Calculated properties

amorphous InGaZnO4 (cooled at 3 K/ps), O atom (bonded to 2 In, 1 Ga and 1 Zn; 3.46 Å from the defect) at an O vacancy (charge 0; the missing O was bonded to 1 Ga and 3 Zn; nearest metals Ga at 1.6 Å, Zn at 1.8 Å, Zn at 1.8 Å, Zn at 3.1 Å and Ga at 3.4 Å) by DFT-r2SCAN (remark: not checked against measurements; a learned potential made the glass; with the core hole its sign may differ) → initial-state ΔBE(O 1s) vs. the O mean in the defect-free film -0.15 eV, initial-state O 1s core-level shift (CLS) from the same atom's binding energy in the pristine structure 0.09 eV